DFT results

We ran r2SCAN shifted to the HSE06 gap on the strontium rhodium tantalum oxide Sr₄RhTaO₈ in #65 and found that its onset of direct absorption at 1 per μm is 4.45 eV, its computed onset above band gap is 0.94 eV, its onset of direct absorption at 10 per μm is 4.96 eV, its direct absorption at 589 nm is 0.00 per μm and its efficiency of an ideal solar cell 0.5 μm thick by direct absorption is 0.0 %.
We ran r2SCAN+rVV10 shifted to the HSE06 gap on Li₂SnGeBr₆ in #146 and found that its onset of direct absorption at 1 per μm is 3.75 eV, its computed onset above band gap is 0.11 eV, its onset of direct absorption at 10 per μm is 3.95 eV, its direct absorption at 589 nm is 0.00 per μm and its efficiency of an ideal solar cell 0.5 μm thick by direct absorption is 0.4 %.
We ran r2SCAN shifted to the HSE06 gap on PdSeO3 in Pnma and found that its onset of direct absorption at 1 per μm is 3.29 eV, its computed onset above band gap is 0.46 eV, its onset of direct absorption at 10 per μm is 3.49 eV, its direct absorption at 589 nm is 0.00 per μm and its efficiency of an ideal solar cell 0.5 μm thick by direct absorption is 2.1 %.
When LiAcOBr₂ in #129 is calculated with r2SCAN shifted to the HSE06 gap, the onset of direct absorption at 1 per μm is 5.86 eV, the computed onset above band gap is 0.57 eV, the onset of direct absorption at 10 per μm is 6.62 eV, the direct absorption at 589 nm is 0.00 per μm and the efficiency of an ideal solar cell 0.5 μm thick by direct absorption is 0.0 %.
We ran r2SCAN+rVV10 shifted to the HSE06 gap on C₁₆H₁₈ClNO₂S in #2 and found that its onset of direct absorption at 1 per μm is 4.73 eV, its computed onset above band gap is 0.02 eV, its onset of direct absorption at 10 per μm is 4.82 eV, its direct absorption at 589 nm is 0.00 per μm and its efficiency of an ideal solar cell 0.5 μm thick by direct absorption is 0.0 %.
When the sodium niobium oxide Na₂Nb₄O₁₁ in #167 is calculated with r2SCAN shifted to the HSE06 gap, the onset of direct absorption at 1 per μm is 4.35 eV, the computed onset above band gap is 0.19 eV, the onset of direct absorption at 10 per μm is 4.48 eV, the direct absorption at 589 nm is 0.00 per μm and the efficiency of an ideal solar cell 0.5 μm thick by direct absorption is 0.0 %.
We ran r2SCAN+rVV10 shifted to the HSE06 gap on C₁₄H₁₂BrNO₂ in #7 and found that its onset of direct absorption at 1 per μm is 2.89 eV, its computed onset above band gap is 0.00 eV, its onset of direct absorption at 10 per μm is 2.89 eV, its direct absorption at 589 nm is 0.00 per μm and its efficiency of an ideal solar cell 0.5 μm thick by direct absorption is 4.6 %.
When the iron gallium oxide Fe₉Ga₇O₂₄ in #1 is calculated with r2SCAN+U shifted to the HSE06 gap, the onset of direct absorption at 1 per μm is 3.65 eV, the computed onset above band gap is 0.29 eV, the onset of direct absorption at 10 per μm is 3.94 eV, the direct absorption at 589 nm is 0.00 per μm and the efficiency of an ideal solar cell 0.5 μm thick by direct absorption is 0.7 %.
When C₃H₆N₈O₃ in #14 is calculated with r2SCAN+rVV10 shifted to the HSE06 gap, the onset of direct absorption at 1 per μm is 3.84 eV, the computed onset above band gap is 0.11 eV, the onset of direct absorption at 10 per μm is 4.02 eV, the direct absorption at 589 nm is 0.00 per μm and the efficiency of an ideal solar cell 0.5 μm thick by direct absorption is 0.2 %.
When LiScGa2Cl6 in P21/c is calculated with r2SCAN shifted to the HSE06 gap, the onset of direct absorption at 1 per μm is 4.23 eV, the computed onset above band gap is 0.23 eV, the onset of direct absorption at 10 per μm is 4.35 eV, the direct absorption at 589 nm is 0.00 per μm and the efficiency of an ideal solar cell 0.5 μm thick by direct absorption is 0.0 %.
When rubidium tetrafluoroberyllate in #62 is calculated with r2SCAN shifted to the HSE06 gap, the onset of direct absorption at 1 per μm is 9.53 eV, the computed onset above band gap is 0.35 eV, the onset of direct absorption at 10 per μm is 10.24 eV, the direct absorption at 589 nm is 0.00 per μm and the efficiency of an ideal solar cell 0.5 μm thick by direct absorption is 0.0 %.
When Cs3FeCl5 in I4/mcm is calculated with r2SCAN+U+rVV10 shifted to the HSE06 gap, the onset of direct absorption at 1 per μm is 3.99 eV, the computed onset above band gap is 0.36 eV, the onset of direct absorption at 10 per μm is 5.94 eV, the direct absorption at 589 nm is 0.00 per μm and the efficiency of an ideal solar cell 0.5 μm thick by direct absorption is 0.0 %.
When the potassium bismuth gold chloride K₂BiAuCl₆ in #1 is calculated with r2SCAN shifted to the HSE06 gap + spin-orbit coupling, the onset of direct absorption at 1 per μm is 3.55 eV, the computed onset above band gap is 0.13 eV, the onset of direct absorption at 10 per μm is 3.58 eV, the direct absorption at 589 nm is 0.00 per μm and the efficiency of an ideal solar cell 0.5 μm thick by direct absorption is 1.0 %.
We ran r2SCAN+rVV10 shifted to the HSE06 gap on C₆H₈CdN₁₀S₂ in #14 and found that its onset of direct absorption at 1 per μm is 5.43 eV, its computed onset above band gap is 0.07 eV, its onset of direct absorption at 10 per μm is 5.49 eV, its direct absorption at 589 nm is 0.00 per μm and its efficiency of an ideal solar cell 0.5 μm thick by direct absorption is 0.0 %.
We ran r2SCAN shifted to the HSE06 gap on KPH2S4 in I222 and found that its onset of direct absorption at 1 per μm is 3.92 eV, its computed onset above band gap is 0.40 eV, its onset of direct absorption at 10 per μm is 4.49 eV, its direct absorption at 589 nm is 0.00 per μm and its efficiency of an ideal solar cell 0.5 μm thick by direct absorption is 0.1 %.
When C₁₆H₁₀Fe₄O₁₂S₄ in #2 is calculated with r2SCAN+rVV10 shifted to the HSE06 gap, the onset of direct absorption at 1 per μm is 3.30 eV, the computed onset above band gap is 0.01 eV, the onset of direct absorption at 10 per μm is 3.30 eV, the direct absorption at 589 nm is 0.00 per μm and the efficiency of an ideal solar cell 0.5 μm thick by direct absorption is 1.3 %.
When Ac2PuO6 in Pnnm is calculated with r2SCAN shifted to the HSE06 gap, the onset of direct absorption at 1 per μm is 2.98 eV, the computed onset above band gap is 0.22 eV, the onset of direct absorption at 10 per μm is 4.37 eV, the direct absorption at 589 nm is 0.00 per μm and the efficiency of an ideal solar cell 0.5 μm thick by direct absorption is 2.7 %.
When K₂BiWO₄(PO₄) in #73 is calculated with r2SCAN shifted to the HSE06 gap, the onset of direct absorption at 1 per μm is 5.47 eV, the computed onset above band gap is 0.13 eV, the onset of direct absorption at 10 per μm is 5.60 eV, the direct absorption at 589 nm is 0.00 per μm and the efficiency of an ideal solar cell 0.5 μm thick by direct absorption is 0.0 %.
We ran r2SCAN shifted to the HSE06 gap on LaAsO₃ in #11 and found that its onset of direct absorption at 1 per μm is 4.13 eV, its computed onset above band gap is 0.15 eV, its onset of direct absorption at 10 per μm is 4.96 eV, its direct absorption at 589 nm is 0.00 per μm and its efficiency of an ideal solar cell 0.5 μm thick by direct absorption is 0.0 %.
When the barium terbium cadmium sulfide Ba₄Tb₂Cd₃S₁₀ in #36 is calculated with r2SCAN+rVV10 shifted to the HSE06 gap (remark: 4f levels left out), the onset of direct absorption at 1 per μm is 3.01 eV, the computed onset above band gap is 0.31 eV, the onset of direct absorption at 10 per μm is 3.76 eV, the direct absorption at 589 nm is 0.00 per μm and the efficiency of an ideal solar cell 0.5 μm thick by direct absorption is 4.2 %.
We ran r2SCAN shifted to the HSE06 gap on the barium zirconium oxide Ba₃Zr₂O₇ in #139 and found that its onset of direct absorption at 1 per μm is 5.19 eV, its computed onset above band gap is 0.50 eV, its onset of direct absorption at 10 per μm is 5.62 eV, its direct absorption at 589 nm is 0.00 per μm and its efficiency of an ideal solar cell 0.5 μm thick by direct absorption is 0.0 %.
When the rubidium vanadium fluoride Rb₂VF₄ in #139 is calculated with r2SCAN+U shifted to the HSE06 gap, the onset of direct absorption at 1 per μm is 5.43 eV, the computed onset above band gap is 2.12 eV, the onset of direct absorption at 10 per μm is 5.83 eV, the direct absorption at 589 nm is 0.00 per μm and the efficiency of an ideal solar cell 0.5 μm thick by direct absorption is 0.0 %.
When the sodium barium calcium bromide Na₂BaCaBr₆ in #146 is calculated with r2SCAN+rVV10 shifted to the HSE06 gap, the onset of direct absorption at 1 per μm is 5.80 eV, the computed onset above band gap is 0.07 eV, the onset of direct absorption at 10 per μm is 6.39 eV, the direct absorption at 589 nm is 0.00 per μm and the efficiency of an ideal solar cell 0.5 μm thick by direct absorption is 0.0 %.
We ran r2SCAN+U+rVV10 shifted to the HSE06 gap on Mn(HSO₄)₂·H₂O in #14 and found that its onset of direct absorption at 1 per μm is 6.86 eV, its computed onset above band gap is 0.64 eV, its onset of direct absorption at 10 per μm is 8.46 eV, its direct absorption at 589 nm is 0.00 per μm and its efficiency of an ideal solar cell 0.5 μm thick by direct absorption is 0.0 %.